Crystal, Symmetry, Theory, Remark, Result
MoAl₁₂, Im3̄, rev-vdW-DF2, not checked against measurements, "ΔGf(200 °C), harmonic approximation -0.111 eV atom⁻¹; ΔGf(300 °C), harmonic approximation -0.109 eV atom⁻¹; ΔGf(400 °C), harmonic approximation -0.107 eV atom⁻¹"
NiO, R3̄m, RPBE//rev-vdW-DF2, not checked against measurements; open d shells are described poorly without a U, "formation free energy at 200 °C including harmonic vibrational contributions, with solid Ni and O₂ gas at 1 bar as reference states -0.305 eV atom⁻¹; formation free energy at 300 °C including harmonic vibrational contributions, with solid Ni and O₂ gas at 1 bar as reference states -0.262 eV atom⁻¹; formation free energy at 400 °C including harmonic vibrational contributions, with solid Ni and O₂ gas at 1 bar as reference states -0.219 eV atom⁻¹"
AlB₂, P6/mmm, optB88-vdW//rev-vdW-DF2, not checked against measurements, "ΔGf(200 °C), harmonic approximation -0.044 eV atom⁻¹; ΔGf(300 °C), harmonic approximation -0.044 eV atom⁻¹; ΔGf(400 °C), harmonic approximation -0.045 eV atom⁻¹"
MoOCl₃, P2₁/c, r²SCAN+rVV10//rev-vdW-DF2, not checked against measurements; has imaginary modes; open d shells are described poorly without a U, "formation free energy at 200 °C, harmonic approximation, from elemental solid Mo plus O₂ and Cl₂ gases at 1 and 1 bar respectively -1.106 eV atom⁻¹; formation free energy at 300 °C, harmonic approximation, from elemental solid Mo plus O₂ and Cl₂ gases at 1 and 1 bar respectively -1.045 eV atom⁻¹; formation free energy at 400 °C, harmonic approximation, from elemental solid Mo plus O₂ and Cl₂ gases at 1 and 1 bar respectively -0.985 eV atom⁻¹"
RhP₃, Im3̄, optB88-vdW//rev-vdW-DF2, not checked against measurements, "free energy of formation from the elements (solid Rh + black phosphorus) at 200 °C, harmonic approximation -0.543 eV atom⁻¹; free energy of formation from the elements (solid Rh + black phosphorus) at 300 °C, harmonic approximation -0.537 eV atom⁻¹; free energy of formation from the elements (solid Rh + black phosphorus) at 400 °C, harmonic approximation -0.530 eV atom⁻¹"
VO₃, C2/m, rev-vdW-DF2, not checked against measurements; has imaginary modes; open d shells are described poorly without a U, "formation free energy at 200 °C including harmonic vibrational contributions, with solid V and O₂ gas at 1 bar as reference states -1.747 eV atom⁻¹; formation free energy at 300 °C including harmonic vibrational contributions, with solid V and O₂ gas at 1 bar as reference states -1.685 eV atom⁻¹; formation free energy at 400 °C including harmonic vibrational contributions, with solid V and O₂ gas at 1 bar as reference states -1.623 eV atom⁻¹"
V₈C₇, P4₃32, RPBE//rev-vdW-DF2, not checked against measurements, "ΔGf(200 °C), harmonic approximation -0.518 eV atom⁻¹; ΔGf(300 °C), harmonic approximation -0.512 eV atom⁻¹; ΔGf(400 °C), harmonic approximation -0.506 eV atom⁻¹"
MoP₄, C2/c, optB88-vdW//rev-vdW-DF2, not checked against measurements, "free energy of formation from the elements (solid Mo + black phosphorus) at 200 °C, harmonic approximation -0.315 eV atom⁻¹; free energy of formation from the elements (solid Mo + black phosphorus) at 300 °C, harmonic approximation -0.310 eV atom⁻¹; free energy of formation from the elements (solid Mo + black phosphorus) at 400 °C, harmonic approximation -0.304 eV atom⁻¹"
monoclinic HfO₂, -, RPBE//rev-vdW-DF2, not checked against measurements, "formation free energy at 200 °C including harmonic vibrational contributions, with solid Hf and O₂ gas at 1 bar as reference states -2.935 eV atom⁻¹; formation free energy at 300 °C including harmonic vibrational contributions, with solid Hf and O₂ gas at 1 bar as reference states -2.871 eV atom⁻¹; formation free energy at 400 °C including harmonic vibrational contributions, with solid Hf and O₂ gas at 1 bar as reference states -2.807 eV atom⁻¹"
MoZn₆, Fm3̄m, rev-vdW-DF2, not checked against measurements, "ΔGf(200 °C), harmonic approximation -0.004 eV atom⁻¹; ΔGf(300 °C), harmonic approximation 0.000 eV atom⁻¹; ΔGf(400 °C), harmonic approximation 0.005 eV atom⁻¹"
Zr₅Al₃, I4/mcm, optB88-vdW//rev-vdW-DF2, not checked against measurements, "ΔGf(200 °C), harmonic approximation -0.364 eV atom⁻¹; ΔGf(300 °C), harmonic approximation -0.361 eV atom⁻¹; ΔGf(400 °C), harmonic approximation -0.358 eV atom⁻¹"
Nb2F5, Im-3m, RPBE//rev-vdW-DF2, not checked against measurements; has imaginary modes; open d shells are described poorly without a U, "formation free energy at 200 °C including harmonic vibrational contributions, with solid Nb and F₂ gas at 1 bar as reference states -2.335 eV atom⁻¹; formation free energy at 300 °C including harmonic vibrational contributions, with solid Nb and F₂ gas at 1 bar as reference states -2.275 eV atom⁻¹; formation free energy at 400 °C including harmonic vibrational contributions, with solid Nb and F₂ gas at 1 bar as reference states -2.215 eV atom⁻¹"
Ni₂H, P3̄m1, optB88-vdW//rev-vdW-DF2, not checked against measurements, "formation free energy at 200 °C including harmonic vibrational contributions, with solid Ni and H₂ gas at 1 bar as reference states 0.113 eV atom⁻¹; formation free energy at 300 °C including harmonic vibrational contributions, with solid Ni and H₂ gas at 1 bar as reference states 0.133 eV atom⁻¹; formation free energy at 400 °C including harmonic vibrational contributions, with solid Ni and H₂ gas at 1 bar as reference states 0.152 eV atom⁻¹"
zinc-blende CoN, -, optB88-vdW//rev-vdW-DF2, not checked against measurements; has imaginary modes, "formation free energy at 200 °C including harmonic vibrational contributions, with solid Co and N₂ gas at 1 bar as reference states 0.160 eV atom⁻¹; formation free energy at 300 °C including harmonic vibrational contributions, with solid Co and N₂ gas at 1 bar as reference states 0.200 eV atom⁻¹; formation free energy at 400 °C including harmonic vibrational contributions, with solid Co and N₂ gas at 1 bar as reference states 0.240 eV atom⁻¹"
C14 HfAl₂, P6₃/mmc, RPBE//rev-vdW-DF2, not checked against measurements, "ΔGf(200 °C), harmonic approximation -0.406 eV atom⁻¹; ΔGf(300 °C), harmonic approximation -0.400 eV atom⁻¹; ΔGf(400 °C), harmonic approximation -0.394 eV atom⁻¹"
VCl3, R-3, rev-vdW-DF2, not checked against measurements; has imaginary modes; open d shells are described poorly without a U, "formation free energy at 200 °C including harmonic vibrational contributions, with solid V and Cl₂ gas at 1 bar as reference states -1.115 eV atom⁻¹; formation free energy at 300 °C including harmonic vibrational contributions, with solid V and Cl₂ gas at 1 bar as reference states -1.056 eV atom⁻¹; formation free energy at 400 °C including harmonic vibrational contributions, with solid V and Cl₂ gas at 1 bar as reference states -0.998 eV atom⁻¹"
ZrI₃, P6₃/mcm, RPBE//rev-vdW-DF2, not checked against measurements; has imaginary modes, "formation free energy at 200 °C including harmonic vibrational contributions, with solid Zr and I2 gas at 1 bar as reference states -0.664 eV atom⁻¹; formation free energy at 300 °C including harmonic vibrational contributions, with solid Zr and I2 gas at 1 bar as reference states -0.606 eV atom⁻¹; formation free energy at 400 °C including harmonic vibrational contributions, with solid Zr and I2 gas at 1 bar as reference states -0.548 eV atom⁻¹"
HfGa2-type TiAl₂, -, RPBE//rev-vdW-DF2, not checked against measurements, "ΔGf(200 °C), harmonic approximation -0.390 eV atom⁻¹; ΔGf(300 °C), harmonic approximation -0.383 eV atom⁻¹; ΔGf(400 °C), harmonic approximation -0.377 eV atom⁻¹"
RuP, Pnma, RPBE//rev-vdW-DF2, not checked against measurements; has imaginary modes, "free energy of formation from the elements (solid Ru + black phosphorus) at 200 °C, harmonic approximation -0.565 eV atom⁻¹; free energy of formation from the elements (solid Ru + black phosphorus) at 300 °C, harmonic approximation -0.568 eV atom⁻¹; free energy of formation from the elements (solid Ru + black phosphorus) at 400 °C, harmonic approximation -0.570 eV atom⁻¹"
tetragonal Mo₂B, I4/mcm, rev-vdW-DF2, not checked against measurements, "ΔGf(200 °C), harmonic approximation -0.338 eV atom⁻¹; ΔGf(300 °C), harmonic approximation -0.340 eV atom⁻¹; ΔGf(400 °C), harmonic approximation -0.342 eV atom⁻¹"
MoAl₄, Cm, RPBE//rev-vdW-DF2, not checked against measurements, "ΔGf(200 °C), harmonic approximation -0.223 eV atom⁻¹; ΔGf(300 °C), harmonic approximation -0.219 eV atom⁻¹; ΔGf(400 °C), harmonic approximation -0.215 eV atom⁻¹"
WO₂F₂, Cmcm, rev-vdW-DF2, not checked against measurements; has imaginary modes, "formation free energy at 200 °C, harmonic approximation, from elemental solid W plus O₂ and F₂ gases at 1 and 1 bar respectively -2.197 eV atom⁻¹; formation free energy at 300 °C, harmonic approximation, from elemental solid W plus O₂ and F₂ gases at 1 and 1 bar respectively -2.131 eV atom⁻¹; formation free energy at 400 °C, harmonic approximation, from elemental solid W plus O₂ and F₂ gases at 1 and 1 bar respectively -2.065 eV atom⁻¹"
Ti₃Si, P4₂/n, optB88-vdW//rev-vdW-DF2, not checked against measurements, "ΔGf(200 °C), harmonic approximation -0.452 eV atom⁻¹; ΔGf(300 °C), harmonic approximation -0.451 eV atom⁻¹; ΔGf(400 °C), harmonic approximation -0.449 eV atom⁻¹"
Ti3B4, Immm, r²SCAN+rVV10//rev-vdW-DF2, not checked against measurements, "ΔGf(200 °C), harmonic approximation -1.001 eV atom⁻¹; ΔGf(300 °C), harmonic approximation -0.997 eV atom⁻¹; ΔGf(400 °C), harmonic approximation -0.992 eV atom⁻¹"